{"compound": "hcp Cu", "space_group": "P63/mmc, No. 194", "system": "-1% biaxial strain in the (0001) plane", "method": "PET-OMAD-S (machine-learned potential)", "lowest optical phonon at the zone centre (negative if imaginary) [cm⁻¹]": 101.7}
{"compound": "trigonal LaLuO2S", "space_group": "P3m1, No. 156", "method": "GGA-PBE", "lowest optical phonon at the zone centre (negative if imaginary) [cm⁻¹]": 44.09, "mean electronic relative permittivity": 4.169, "long-wavelength refractive index (mean over directions)": 2.042, "birefringence (extraordinary less ordinary index)": -0.151}
{"compound": "monoclinic MnBiS2Cl", "space_group": "C2/m, No. 12", "method": "SevenNet-0 (machine-learned potential)", "lowest optical phonon at the zone centre (negative if imaginary) [cm⁻¹]": 32.98}
{"compound": "PtS-type PtO", "method": "r²SCAN", "lowest optical phonon at the zone centre (negative if imaginary) [cm⁻¹]": 135.6}